{"formula": "ordered Ta0.5Nb0.5P", "sg": "R-3m", "xc": "PET-OMAD-S (machine-learned potential)", "elastic constant C44 [GPa]": 100.8, "Poisson's ratio (Hill average)": 0.365, "longitudinal speed of sound in a polycrystal [km/s]": 5.438, "transverse speed of sound in a polycrystal [km/s]": 2.505, "elastic Debye temperature [K]": 334.4}
{"formula": "Pb4SnSe5", "sg": "R-3m", "case": "+1% (0001) biaxial strain", "xc": "GFN1-xTB (tight binding)", "energy relative to the unstrained cell [meV/atom]": 1.361, "mean in-plane stress, positive in tension [GPa]": 0.857}
{"formula": "GeScGaS4", "sg": "R3m", "xc": "DFT-r2SCAN", "remark": "doubtful: it includes the strain energy of another functional's geometry", "energy of formation [eV/atom]": -1.0}
{"formula": "BiAsO4", "sg": "Cmmm", "case": "on the lattice of BiNbO4", "xc": "DFT-PBE", "calculated band gap [eV]": 0.0}
{"formula": "Mn2Ir3Cu3", "sg": "P-4m2", "case": "at 15 gigapascals", "xc": "MACE-MPA-0 (machine-learned potential)", "volume [Å³/atom]": 13}
{"formula": "MnIrSi", "sg": "Pnma", "measured": "ordered moment = 3.8 μB (for Mn, non-collinear cycloidal magnetic structure, neutron scattering)", "xc": "DFT-PBE", "density of states within about 0.4 eV of the Fermi level [states/eV per atom]": 0.471, "spin polarisation near the Fermi level [%]": -15.29, "largest spin moment on one atom [μB]": 3.712}
{"formula": "NiBNP", "sg": "P-6m2", "case": "+2.4% biaxial strain in the (0001) plane", "xc": "rev-vdW-DF2", "lattice constant a [Å]": 3.224, "lattice constant c [Å]": 6.191, "density [g/cm³]": 3.412, "mean distance to the nearest neighbour [Å]": 1.861, "shortest distance from P to its first shell of neighbours [Å]": 1.861, "longest distance from P to its first shell of neighbours [Å]": 1.861}
{"formula": "B2S2Te", "sg": "I41md", "xc": "DFT-PBE", "remark": "without LO-TO splitting", "top optical phonon [cm-1]": 757}